First-principles data

With optB88-vdW, we obtain for a neutral W-on-Te antisite (WTe) (site 4 of 4) in MoW3Se4Te4 in Pm, #6 (24-atom supercell) a calculated occupied-unoccupied gap of 0.000 eV.
Calculations on a (110)-oriented surface of In2PAs in I-42d, #122 (8.5 Å slab) with PBEsol yield an avg. NN distance rNN of 2.548 Å, a slab thickness between the outermost nuclei of 6.929 Å and a shortest interatomic distance of 2.514 Å.
With LDA, we obtain for the (100) surface of IrNiSi2 in Pmn21 (7.0 Å film) a N(E) within ~0.2 eV of EF of 0.513 states/eV per atom.
With SevenNet-0 (machine-learned potential), we obtain for PbSn3S4 in Pm-3m, #221 a G_Hill of 20.25 GPa, an isotropic Young's modulus in the Voigt–Reuss–Hill (VRH) scheme of 53.90 GPa, a Voigt-Reuss-Hill Poisson ratio ν_VRH of 0.331, a polycrystalline longitudinal elastic wave velocity vl of 3.772 km s⁻¹, an isotropic aggregate VS of 1.895 km s⁻¹ and a θD from elastic constants of 215.1 K.
Calculations on BiSbSe3 in R3m (under -0.5% of biaxial strain in the (0001) plane) with PBE+D3(BJ) yield a calculated occupied-unoccupied gap of 0.035 eV.
With PET-OMat-S (machine-learned potential), we obtain for NbTaN in P4/nmm, #129 a G_Hill of 81.57 GPa, an isotropic Young's modulus in the Voigt–Reuss–Hill (VRH) scheme of 220.5 GPa, an elastic tensor component C11 of 372.2 GPa, an elastic tensor component C12 of 196.7 GPa, an elastic tensor component C13 of 201.9 GPa and an elastic tensor component C33 of 300.8 GPa.
Experimentally, Si3N4 (amorphous) has an electron affinity of 2.1 eV. With WC, we obtain for a (0001)-oriented surface of β-silicon nitride (7.3 Å slab) a CBM depth below vacuum of 3.9 eV.
Calculations on GaAl2Li3O6 in C2/m, #12 with PBE yield a mean separation ⟨d⟩ between aluminum and its 6 closest neighbors of 1.939 Å and a mean separation ⟨d⟩ between gallium and its 6 closest neighbors of 2.008 Å.
With r2SCAN, we obtain for the (100) surface of GaB2N3 in Imm2 (8.2 Å film) a calculated direct gap Eg,dir of 2.866 eV.
With PBE, we obtain for Ba2TiSnO6 in P4/mmm a ΔHf of -2.7 eV atom⁻¹.
With LDA, we obtain for an isolated sheet of GaIn3Se4 in Pm, #6 (1L nanosheet) (remark: doubtful: it includes the strain energy of another functional's geometry) a ΔHf of -0.4 eV atom⁻¹.
With EAM (force field), we obtain for Cu2Co3 in Immm, #71 an average volume per atom of 11 Å3/atom.
With PBEsol, we obtain for a (110)-oriented surface of WNi in P4/mmm, #123 (5.6 Å slab) a WF of 4.5 eV.
With PBE, we obtain for a neutral Te vacancy (VTe) (next to 3 Ge) in a sheet of GST124 (GeSb2Te4) (28-atom supercell) (remark: doubtful) a WF of 4.1 eV.
With r2SCAN+rVV10, we obtain for a neutral Mo vacancy (VMo) in 3R-molybdenum ditelluride (36-atom supercell) an average outward movement of the atoms coordinating the defect site of -0.157 Å and a maximum host-atom displacement Δr_max of 0.298 Å.
Calculations on Ti2HfC3 in P-3m1, #164 with r2SCAN yield a N(E) within ~0.4 eV of EF of 0.132 states/eV per atom.